First-principles data

Crystal, Symmetry, Theory, Magnetization M [μB/atom]
La4Co4O11, Pm, DFT (r2SCAN), 0.00
TlMo3Te3, P63/m, DFT (r2SCAN), 0.00
CeB2, P6/mmm, DFT (r2SCAN), 0.00
rhombohedral K3O(NO3), R3m, r2SCAN+rVV10, 0.00